First-principles data

Calculations on CH3CCH* → CH2CCH* + H*, Al/Cu-terminated θ-CuAl2(101) with harmonic transition-state theory on optB88-vdW//rev-vdW-DF2 (remark: the same calculation in rev-vdW-DF2 missed its lab check on barriers) yield a log10(k1/s⁻¹), forward step, T = 200 °C of -1.9, a log10(k1/s⁻¹), forward step, T = 300 °C of 0.7, a log10(k1/s⁻¹), forward step, T = 400 °C of 2.6, a 300 °C reverse rate constant per site at unit coverages, log10(k/s⁻¹) of 4.2 and a log10 of the reactive sticking coefficient at 300 °C of -0.3. Calculations on the reaction chd* → cyclo[CH2CHCHCHCHCH]* + H* on Ru(0001) precovered with 1.9 (MeCp) per nm² (1.59 nm² cell, chd: 1,3-cyclohexadiene) with harmonic transition-state theory on rev-vdW-DF2 (remark: this method missed its lab check on clean surfaces' barriers; may be too fast, as any rise to the separated fragments isn't counted) yield a log10(k1/s⁻¹), forward step, T = 200 °C of 12.0, a log10(k1/s⁻¹), forward step, T = 300 °C of 12.2 and a log10(k1/s⁻¹), forward step, T = 400 °C of 12.3. With harmonic transition-state theory on r²SCAN+rVV10//rev-vdW-DF2, we obtain for MoO2Br2* → MoO2Br* + Br* on Mo(321) with 6.3 × 10¹⁴ Br atoms/cm² present beforehand (surface cell area 1.11 nm²) (remark: the same calculation in rev-vdW-DF2 missed its lab check on clean surfaces' barriers; the layer rearranges into a higher form than its reference, and a lower one may exist; the saddle has no imaginary mode on a rigid slab; may be too fast, as any rise to the separated fragments isn't counted) a log10(k1/s⁻¹), forward step, T = 200 °C of 7.8, a log10(k1/s⁻¹), forward step, T = 300 °C of 8.6 and a log10(k1/s⁻¹), forward step, T = 400 °C of 9.2. Calculations on the CuO(cod)* → CuO* + cod* step on the (111) facet of Cu (cod: 1,5-cyclooctadiene) with harmonic transition-state theory on RPBE//rev-vdW-DF2 (remark: the saddle has no imaginary mode on a rigid slab) yield a log10(k1/s⁻¹), forward step, T = 200 °C of 1.2, a log10(k1/s⁻¹), forward step, T = 300 °C of 3.3, a log10(k1/s⁻¹), forward step, T = 400 °C of 4.8 and a 300 °C reverse rate constant per site at unit coverages, log10(k/s⁻¹) of 11.8. With harmonic transition-state theory on RPBE//rev-vdW-DF2, we obtain for the reaction AlH2(N(CH3)3)* → AlH(N(CH3)3)* + H* on Al-terminated D023-ZrAl3(110) a log10(k1/s⁻¹), forward step, T = 200 °C of 10.0, a log10(k1/s⁻¹), forward step, T = 300 °C of 10.7, a log10(k1/s⁻¹), forward step, T = 400 °C of 11.1 and a 300 °C reverse rate constant per site at unit coverages, log10(k/s⁻¹) of 11.4. Calculations on the reaction Ir(EtCp)(chd)* → Ir(chd)* + (EtCp)* on Ir(111) precovered with 5.0 O per nm² (1.61 nm² cell, chd: 1,3-cyclohexadiene) with harmonic transition-state theory on optB88-vdW//rev-vdW-DF2 (remark: the same calculation in rev-vdW-DF2 missed its lab check on clean surfaces' barriers; an adsorbed state may be short-lived; DFT didn't follow the whole path; may be too fast, as any rise to the separated fragments isn't counted) yield a log10(k1/s⁻¹), forward step, T = 200 °C of 2.7, a log10(k1/s⁻¹), forward step, T = 300 °C of 4.3 and a log10(k1/s⁻¹), forward step, T = 400 °C of 5.4. Calculations on the reaction Rh(hfac)(CO)2* → Rh(CO)2* + hfac* on Rh(111) precovered with 10.2 Si per nm² (1.57 nm² cell, hfac: hexafluoroacetylacetonate) with harmonic transition-state theory on optB88-vdW//rev-vdW-DF2 (remark: the same calculation in rev-vdW-DF2 missed its lab check on clean surfaces' barriers; the surface itself rearranges; may be too fast, as any rise to the separated fragments isn't counted) yield a log10(k1/s⁻¹), forward step, T = 200 °C of 10.2, a log10(k1/s⁻¹), forward step, T = 300 °C of 10.7 and a log10(k1/s⁻¹), forward step, T = 400 °C of 11.1. With harmonic transition-state theory on r²SCAN+rVV10//rev-vdW-DF2, we obtain for the reaction SiH3CH3* → CH3* + SiH3* on Si-terminated CoSi2(111) precovered with 1.8 PF3 per nm² (surface cell area 1.12 nm²) (remark: the same calculation in rev-vdW-DF2 missed its lab check on clean surfaces' barriers) a log10(k1/s⁻¹), forward step, T = 200 °C of -5.5, a log10(k1/s⁻¹), forward step, T = 300 °C of -2.5, a log10(k1/s⁻¹), forward step, T = 400 °C of -0.4, a 300 °C reverse rate constant per site at unit coverages, log10(k/s⁻¹) of -8.5 and a log10 of the reactive uptake coefficient at 300 °C, excluding site blocking by the layer of -14.7. With harmonic transition-state theory on rev-vdW-DF2, we obtain for decomposition of adsorbed CCHC(O)O to adsorbed CHC and adsorbed CO2 on the Pt(111) surface (remark: this method missed its lab check on barriers) a log10(k1/s⁻¹), forward step, T = 200 °C of 4.1, a log10(k1/s⁻¹), forward step, T = 300 °C of 5.9, a log10(k1/s⁻¹), forward step, T = 400 °C of 7.2 and a 300 °C reverse rate constant per site at unit coverages, log10(k/s⁻¹) of 4.1. With harmonic transition-state theory on r²SCAN+rVV10//rev-vdW-DF2, we obtain for the reaction Ni(iPr-amd)* + H* → Ni* + HiPr-amd* on Al-terminated Ni2Al3(10-11) (HiPr-amd: N,N'-diisopropylacetamidine, iPr-amd: N,N'-diisopropylacetamidinate) (remark: the same calculation in rev-vdW-DF2 missed its lab check on barriers) a log10 of the forward rate constant in s⁻¹ at 200 °C, per site at unit coverages of -7.2, a log10 of the forward rate constant in s⁻¹ at 300 °C, per site at unit coverages of -3.7, a log10 of the forward rate constant in s⁻¹ at 400 °C, per site at unit coverages of -1.2 and a 300 °C reverse rate constant per site at unit coverages, log10(k/s⁻¹) of 4.0. With harmonic transition-state theory on RPBE//rev-vdW-DF2, we obtain for bond scission in SiCl2N(CH3)2* to give N(CH3)2* and SiCl2* on NiSi(010) with a mixed Ni–Si termination (axis convention b < a < c) a log10(k1/s⁻¹), forward step, T = 200 °C of 6.9, a log10(k1/s⁻¹), forward step, T = 300 °C of 7.9, a log10(k1/s⁻¹), forward step, T = 400 °C of 8.6 and a 300 °C reverse rate constant per site at unit coverages, log10(k/s⁻¹) of 4.7. Calculations on Cu–CH3C(O)CHC(CH2)O bond cleavage in Cu(CH3C(O)CHC(CH2)O)*, giving Cu* and CH3C(O)CHC(CH2)O*, on Al/Cu-terminated η2-CuAl(001) (axes b < c < a) with harmonic transition-state theory on RPBE//rev-vdW-DF2 yield a log10(k1/s⁻¹), forward step, T = 200 °C of 7.9, a log10(k1/s⁻¹), forward step, T = 300 °C of 8.8, a log10(k1/s⁻¹), forward step, T = 400 °C of 9.4 and a 300 °C reverse rate constant per site at unit coverages, log10(k/s⁻¹) of 5.8. Calculations on CNH2(a) → NH2(a) + C(a), Ti5Si3(0001), Si/Ti termination with harmonic transition-state theory on optB88-vdW//rev-vdW-DF2 (remark: the same calculation in rev-vdW-DF2 missed its lab check on barriers; the program warned about an electronic state; a lower path, on which other bonds change too, may exist) yield a log10(k1/s⁻¹), forward step, T = 200 °C of 2.0, a log10(k1/s⁻¹), forward step, T = 300 °C of 4.0 and a log10(k1/s⁻¹), forward step, T = 400 °C of 5.5. With harmonic transition-state theory on rev-vdW-DF2, we obtain for the reaction Ru(Me-amd)2(CO)2* → Ru(Me-amd)2(CO)* + CO* on Al-terminated RuAl(100) precovered with 14.9 Al per nm² (1.61 nm² cell, Me-amd: N,N'-dimethylacetamidinate) (remark: this method missed its lab check on clean surfaces' barriers; the surface itself rearranges; the saddle has no imaginary mode on a rigid slab; the layer is metastable; an earlier saddle may be higher; may be too fast, as any rise to the separated fragments isn't counted) a log10(k1/s⁻¹), forward step, T = 200 °C of 3.3, a log10(k1/s⁻¹), forward step, T = 300 °C of 4.7 and a log10(k1/s⁻¹), forward step, T = 400 °C of 5.8. With harmonic transition-state theory on r²SCAN+rVV10//rev-vdW-DF2, we obtain for the reaction Si2Cl6* → SiCl2SiCl3* + Cl* on Si-terminated C54-TiSi2(111) precovered with 13.2 F per nm² (1.36 nm² cell) (remark: the same calculation in rev-vdW-DF2 missed its lab check on clean surfaces' barriers; the surface itself rearranges; the layer rearranges into a lower form than its reference; the layer has a lower arrangement that the search missed; counts from the reactant's rearranged layer; the top may be too high, as its layer is in a higher form than the reactant's; the search may have missed a lower arrangement of the layer; may include a further rebuilding of the surface; the layer is metastable; the barrier may be too low, as DFT didn't follow the whole path; may be too fast, as any rise to the separated fragments isn't counted) a log10(k1/s⁻¹), forward step, T = 200 °C of -0.4, a log10(k1/s⁻¹), forward step, T = 300 °C of 2.0 and a log10(k1/s⁻¹), forward step, T = 400 °C of 3.7. With harmonic transition-state theory on rev-vdW-DF2, we obtain for the reaction HfH(cyclo[CCHCHCHCH])CpCl* → HfH(cyclo[CCHCHCHCH])(Cp)* + Cl* on Hf/N-terminated HfN(100) (remark: this method missed its lab check on barriers) a log10(k1/s⁻¹), forward step, T = 200 °C of 9.8, a log10(k1/s⁻¹), forward step, T = 300 °C of 10.3, a log10(k1/s⁻¹), forward step, T = 400 °C of 10.6 and a 300 °C reverse rate constant per site at unit coverages, log10(k/s⁻¹) of 11.3.